First-principles data

Crystal & Symmetry & System & Functional & Result & lab value \\
\hline
ScNaS$_2$ & R3m & - & r²SCAN & formation energy -2.00 eV per atom & - \\
IrMo & P4/mmm & - & HISS & calculated band gap 0.00 eV & IrMo (Pmma): band gap 0 eV (a metal, no gap) \\
Pd$_3$W & I4/mmm & - & r²SCAN & density 14.14 g/cm³; mean distance to the nearest neighbour 2.721 Å; lattice constant a 3.848 Å; lattice constant c 7.980 Å; mean distance from the W site to its 12 nearest neighbours 2.755 Å & - \\
FeTaO4 & I-4m2 & -3.6% biaxial strain in the (001) plane, other dimensions held & PET-OMat-S (machine-learned potential) & highest zone-centre vibration of the computed cell 1012 cm⁻¹; energy relative to the unstrained cell 53.12 meV/atom; mean in-plane stress, positive in tension -20.14 GPa & - \\